Computed values

Ca2PdGa6 intermetallic (space group #12) / r2SCAN / atomic volume 19.1 Å³/atom
cesium strontium copper bromide (CsSrCuBr4) (space group #11) / r2SCAN+rVV10 / magnitude of e²qQ/h at the Sr site 31.4 MHz / position of the highest-frequency peak in the strontium NQR spectrum 4.92 MHz / principal component of the electric field gradient at the copper site 0.63 ×10²¹ V/m² / EFG asymmetry parameter η at the Cu site 0.55 / magnitude of e²qQ/h at the Cu site 3.34 MHz / position of the highest-frequency peak in the copper NQR spectrum 1.75 MHz
FeI3Cl4 (space group #44) / r2SCAN+U+rVV10 / E above hull 113 meV atom⁻¹ / density 3.31 g/cm^3 / E_form (SOC) -0.473 eV per atom
La4Co2Rh intermetallic (space group #122) / r2SCAN / imaginary part of the interband dielectric function at 3 eV 16 / imaginary part of the interband dielectric function at 5 eV 5.6
Ba2SrU3N8 (space group R3m) / r2SCAN / electron mass m* in the basal (ab) plane 21 m₀ / electron mass parallel to the c-axis 25 m₀
strontium platinum phosphide (SrPt6P2) (space group #205) / r2SCAN / bulk modulus K 183 GPa
Dy3Pd2Ga9 intermetallic (space group #71) / r2SCAN / number of electrons in occupied 5d states per Dy atom 2.2 / occupied Dy 5d band center relative to the Fermi level -3.06 eV / number of electrons in occupied 4d states per Pd atom 9.2 / occupied Pd 4d band center relative to the Fermi level -3.95 eV / number of electrons in occupied 4s states per Ga atom 1.0 / occupied Ga 4s band center relative to the Fermi level -7.49 eV
CaCu3Ga5 intermetallic (space group #63) / r2SCAN / plasma frequency 4.53 eV / √⟨v_F²⟩ 6.92 ×10⁵ m/s / figure of merit ρ_0λ 17.7 ×10⁻¹⁶ Ω m² / plasma frequency along the direction where it is lowest 4.03 eV / largest principal value of ω_p 5.09 eV / resistivity–mean free path product along the best axis 14.3 ×10⁻¹⁶ Ω m²
La5PdSe8 (space group I-4) / HSE06 / theoretical energy gap 1.48 eV
lanthanum aluminum americium oxide (LaAl2AmO6) (space group #44) / r2SCAN / E above hull 12 meV atom⁻¹ / atomisation energy per atom 6.50 eV per atom / density 8.22 g/cm^3 / E_form (SOC) -3.463 eV per atom
scandium gallium aluminum nitride (Sc4GaAlN2) (space group #187) / r2SCAN / L* 75 / CIE a* -6 / color parameter b* 3 / CIELAB chroma C* 6
Ag4TeO5 (space group #87) / r2SCAN / Pugh's ratio B/G 2.77 / v_l 4.22 km/s / v_t 2.08 km/s / average elastic wave velocity v_m 2.34 km/s / Debye temperature 291 K / minimum lattice contribution to the thermal conductivity 0.81 W/(m·K)